First-principles data

DFT (PBEsol) predicts that GaB$_{3}$N$_{3}$As [P3m1] has a lowest Γ-point phonon frequency excluding acoustic modes (imaginary reported as negative) of 108.0 cm⁻¹. r2SCAN meta-GGA predicts that TaMn$_{4}$Ru intermetallic [F$\bar{4}$3m] has a lowest Γ-point phonon frequency excluding acoustic modes (imaginary reported as negative) of 105.2 cm⁻¹. r2SCAN meta-GGA gives VCo3Te4 [P-43m] a lowest Γ-point phonon frequency excluding acoustic modes (imaginary reported as negative) of 69.91 cm⁻¹. MACE-MPA-0+D3(BJ) (machine-learned potential) predicts that wolframite-type nickel molybdate (biaxially strained by -2% in the (001) plane) (remark: not the ground state) has a lowest Γ-point phonon frequency excluding acoustic modes (imaginary reported as negative) of 94.35 cm⁻¹. DFT (PBEsol) predicts that TiAgZn2 [Fm-3m] (on the lattice of ZrAgZn2) has a lowest Γ-point phonon frequency excluding acoustic modes (imaginary reported as negative) of 118.5 cm⁻¹. r2SCAN+rVV10 predicts that Pb3O4 [P21/c] (on the lattice of Sn3O4) has a lowest Γ-point phonon frequency excluding acoustic modes (imaginary reported as negative) of 58.39 cm⁻¹. r2SCAN meta-GGA predicts that CdZn$_{5}$S$_{4}$Se$_{2}$ [P3m1] (under 2 GPa) has a lowest Γ-point phonon frequency excluding acoustic modes (imaginary reported as negative) of 29.60 cm⁻¹, a mean electronic dielectric constant ε$_{∞}$ of 5.761, a directionally averaged long-wavelength refractive index of 2.400 and an optical anisotropy Δn (n$_{e}$ − n$_{o}$) of 0.019. rVV10 predicts that TaPdTe$_{3}$S [P3m1] has a lowest Γ-point phonon frequency excluding acoustic modes (imaginary reported as negative) of 24.22 cm⁻¹. r2SCAN meta-GGA gives potassium thallium tin bromide (KTlSn$_{2}$Br$_{6}$) [R3] a lowest Γ-point phonon frequency excluding acoustic modes (imaginary reported as negative) of 28.25 cm⁻¹. DFT (PBEsol) gives antiperovskite Ca3AuN (+2.4% uniaxial strain along [001]) a lowest Γ-point phonon frequency excluding acoustic modes (imaginary reported as negative) of 64.29 cm⁻¹. HSE06 hybrid DFT predicts that cesium sodium mercury phosphide (Cs$_{2}$Na$_{2}$HgP$_{2}$) [R$\bar{3}$m] has a lowest Γ-point phonon frequency excluding acoustic modes (imaginary reported as negative) of 32.83 cm⁻¹. r2SCAN meta-GGA predicts that L12 niobium trialuminide has a lowest Γ-point phonon frequency excluding acoustic modes (imaginary reported as negative) of 221.9 cm⁻¹. r2SCAN meta-GGA predicts that MgCuP [P4/nmm] has a lowest Γ-point phonon frequency excluding acoustic modes (imaginary reported as negative) of 100.2 cm⁻¹. DFT (PBEsol) gives NbZr$_{2}$Zn$_{3}$ intermetallic [P4/mmm] a lowest Γ-point phonon frequency excluding acoustic modes (imaginary reported as negative) of 110.7 cm⁻¹. DFT-LDA predicts that low-pressure magnesium boron nitride has a lowest Γ-point phonon frequency excluding acoustic modes (imaginary reported as negative) of 46.99 cm⁻¹, a mean electronic dielectric constant ε$_{∞}$ of 4.153 and a directionally averaged long-wavelength refractive index of 2.038. r2SCAN+D3(BJ)-ATM predicts that CaAlNO [Pmc2$_{1}$] has a lowest Γ-point phonon frequency excluding acoustic modes (imaginary reported as negative) of 130.1 cm⁻¹, a mean electronic dielectric constant ε$_{∞}$ of 3.922 and a directionally averaged long-wavelength refractive index of 1.980.